Computed values

When SnSi5C3Ge3 (P3m1) is calculated with PET-OMat-S (machine-learned potential) (remark: without LO-TO splitting), the top zone-centre optical mode is 792 1/cm.
We ran PBE+D3(BJ) on trigonal ZrSnS₄ (No. 164) (remark: without LO-TO splitting) and found that its top zone-centre optical mode is 354 1/cm.